DFT results

## bare Cu(111), reaction [C4H4N]* + HfCl4 → Cl* + [C4H4N]HfCl3* at a full inhibitor layer of pyrrole (bound by pyrrole → C4H4N* + ½ H2; 4.0 per nm²), 1.48 nm² cell
r²SCAN+rVV10 results
remark: an unconfirmed saddle
Bader charge of the reacting Cu atom at the transition state: 0.06 e
Bader charge of the reacting N atom at the transition state: -1.33 e
Bader charge of the reacting Hf atom at the transition state: 2.43 e
Bader charge of the reacting Cl atom at the transition state: -0.61 e